compound, symmetry, case, theory, remark, result
monoclinic HfO₂, -, nearest-neighbor Fᵢ–Y(Hf) pair, HSE06, Y_Hf–F_i can rearrange into a lower defect; F_i can rearrange into a lower defect, binding energy (positive if they attract) (Fermi level at mid-gap) 0.24 eV; binding energy (positive if they attract) (Fermi level at the conduction band's bottom) 0.24 eV
LiTbO2, Pnma, "(011) surface, ending in O over Li", r2SCAN, -, surface energy 1.1 J/m2
B19 RhMo(101) surface, -, "outermost layer Mo, subsurface Rh", r2SCAN, -, tensile surface stress averaged over directions 0.7 N/m
IrAl₂In₂Ba₅O₁₃Cl(0001) surface, "P6₃/mmc, no. 194", "outermost layer half a plane of BaOCl, subsurface Al, from the bulk band edges", r2SCAN, -, electron affinity 4.2 eV